indium gallium oxide (amorphous, 1 In per 5 Ga), Ga atom (bonded to 5 O; 3.13 Å from the defect) at an O vacancy holding two H (charge +2; as one H on metal and a hydroxyl; the missing O was bonded to 1 In and 2 Ga; nearest metals Ga at 1.8 Å, Ga at 1.9 Å, In at 2.3 Å, Ga at 3.1 Å and Ga at 3.3 Å) by HSE06 on r2SCAN geometries (remark: such values missed their lab check; a learned potential made the glass; the sign means little, as η is near 1) -> quadrupole coupling C_Q of ⁷¹Ga 10.3 MHz
amorphous mixed oxide of indium, gallium and zinc in the atomic proportions 1:2:1, Ga atom (bonded to 4 O and 1 H; to 4 O without the defect; 1.77 Å from the defect) at interstitial H (charge -1; as H on metal; nearest metals Ga at 1.6 Å, Ga at 1.8 Å, Ga at 2.8 Å, In at 3.0 Å and Ga at 3.2 Å) by HSE06 on r2SCAN geometries (remark: such values missed their lab check; a learned potential made the glass; usually not the lowest form at this charge) -> quadrupole coupling C_Q of ⁷¹Ga -18.9 MHz
Ga2O3 in the amorphous state, Ga atom (bonded to 5 O; 3.91 Å from the defect) (the higher in coupling of 2 such) at an O vacancy holding one H (charge +1; as H on metal; the missing O was bonded to 3 Ga; nearest metals Ga at 1.7 Å, Ga at 1.9 Å, Ga at 2.8 Å, Ga at 2.9 Å and Ga at 3.2 Å) by r²SCAN (remark: such values missed their lab check; a learned potential made the glass) -> quadrupole coupling C_Q of ⁷¹Ga -19.2 MHz, field-gradient asymmetry η 0.76
gallium zinc oxide (amorphous, 5 Ga per 1 Zn), Ga atom (bonded to 5 O; to 4 O without the defect; 3.32 Å from the defect) at interstitial H (charge -1; as a hydroxyl; nearest metals Ga at 2.2 Å, Zn at 2.5 Å, Ga at 2.5 Å, Ga at 2.7 Å and Ga at 3.1 Å) by r²SCAN (remark: such values missed their lab check; a learned potential made the glass; metals trap two of the electrons; includes a lasting rearrangement of the glass) -> quadrupole coupling C_Q of ⁷¹Ga 9.8 MHz, field-gradient asymmetry η 0.44
gallium zinc oxide (amorphous, 2 Ga per 1 Zn), Ga atom (with a share of the trapped electrons; neighbours O at 1.89, 1.89 and 1.94 Å; nearest metal Ga at 2.43 Å; 1.22 Å from the defect) at an O vacancy holding one H (charge -1; as H on metal; the missing O was bonded to 3 Ga; nearest metals Ga at 1.2 Å, Ga at 1.8 Å, Ga at 2.8 Å, Ga at 2.9 Å and Zn at 3.5 Å) by LAK on r2SCAN geometries (remark: such values missed their lab check; a learned potential made the glass; metals trap two of the electrons) -> quadrupole coupling C_Q of ⁷¹Ga 17.8 MHz, field-gradient asymmetry η 0.79
indium gallium oxide (amorphous, 1 In per 2 Ga), Ga atom (bonded to 5 O; 2.31 Å from the defect) at interstitial H (charge +1; as a hydroxyl; nearest metals Ga at 2.3 Å, In at 2.4 Å, In at 2.6 Å, Ga at 2.7 Å and In at 2.9 Å) by r²SCAN (remark: such values missed their lab check; a learned potential made the glass) -> quadrupole coupling C_Q of ⁷¹Ga -15.2 MHz, field-gradient asymmetry η 0.86